Q: What does BEEF-vdW on rev-vdW-DF2 geometries give for an ordered monolayer of the carboxylic acid C13H26O2 (R-COOH → RCOO* + ½ H2, R = dodecyl) on bare Al(111) surface (grafting density 3.63 molecules/nm², 1 per simulation cell) (remark: not checked against measurements)?
A: The substrate work function before coating is 4.29 eV.

Task: estimate the optB88-vdW on rev-vdW-DF2 geometries result for an ordered monolayer of the sulfonic acid C4H10O3S (R-SO3H → RSO3* + ½ H2, R = butyl) on bare Ir(111) surface (grafting density 5.24 molecules/nm², 1 per simulation cell) (remark: not checked against measurements; noisy by about 0.05 eV).
Answer: substrate work function before coating 5.77 eV

Q: What does r²SCAN+rVV10 on rev-vdW-DF2 geometries give for an ordered monolayer of the carboxylic acid C12H25NO2 (R-COOH → RCOO* + ½ H2, R = 11-aminoundecyl) on bare Ta(110) surface (grafting density 4.35 molecules/nm², 1 per simulation cell) (remark: not checked against measurements)?
A: The substrate work function before coating is 5.01 eV.

Q: What does optB88-vdW on rev-vdW-DF2 geometries give for an ordered monolayer of the amine C6H7N (R-NH2 → RNH2*, R = phenyl) on bare Pd(111) surface (grafting density 3.81 molecules/nm², 2 per simulation cell) (remark: not checked against measurements; r2SCAN+rVV10's magnetism here may be an artefact; noisy by about 0.05 eV)?
A: The substrate work function before coating is 5.57 eV.